Simulation summary

| Compound | Case | Theory | Remark | Result |
|---|---|---|---|---|
| melt-quenched amorphous InGaZnO₄ (quench rate 3 K/ps) | O atom (neighbours Ga at 1.83 Å (which has 4 O), In at 2.07 Å (5 O), Zn at 2.31 Å (5 O); 2.54 Å from the defect) at interstitial H (charge -1; as H on metal; nearest metals Zn at 1.6 Å, Zn at 1.8 Å, Ga at 2.8 Å, Ga at 3.0 Å and In at 3.1 Å) | LAK on r²SCAN geometries | such values missed their lab check; a learned potential made the glass; usually not the lowest form at this charge | ¹⁷O NMR quadrupolar coupling parameter C_Q -4.66 MHz; electric-field-gradient (EFG) asymmetry η 0.85 |
| non-crystalline In–Ga–Zn oxide with [In]:[Ga]:[Zn] = 1:3:2 | O atom (bonded to 2 In and 1 Ga; 2.91 Å from the defect) at interstitial H (charge +1; as a hydroxyl; nearest metals Ga at 2.4 Å, In at 2.7 Å, In at 2.7 Å, Ga at 3.0 Å and Zn at 3.3 Å) | HSE06 on r²SCAN geometries | such values missed their lab check; a learned potential made the glass | ¹⁷O NMR quadrupolar coupling parameter C_Q 5.34 MHz |
| amorphous In-Ga-Zn oxide (In:Ga:Zn = 3:1:2) | O atom (bonded to 3 In and 1 Zn; 3.63 Å from the defect) at an O vacancy (charge +2; the missing O was bonded to 1 In and 3 Zn; nearest metals Zn at 2.2 Å, In at 2.3 Å, Zn at 2.5 Å, Zn at 2.5 Å and Zn at 3.4 Å) | r2SCAN meta-GGA | such values missed their lab check; a learned potential made the glass | ¹⁷O NMR quadrupolar coupling parameter C_Q 1.44 MHz; electric-field-gradient (EFG) asymmetry η 0.76 |
| a-InZnO (In:Zn = 1:1) | O atom (bonded to 1 In and 3 Zn; 3.10 Å from the defect) at interstitial H (charge -1; as a hydroxyl; nearest metals In at 2.6 Å, In at 2.6 Å, Zn at 2.7 Å, In at 2.7 Å and In at 2.9 Å) | r2SCAN meta-GGA | such values missed their lab check; a learned potential made the glass; it may ionize in a larger cell; metals trap two of the electrons, and in HSE06 such forms are almost never as stable as charge +1; the sign means little, as η is near 1 | ¹⁷O NMR quadrupolar coupling parameter C_Q -2.59 MHz; electric-field-gradient (EFG) asymmetry η 0.94 |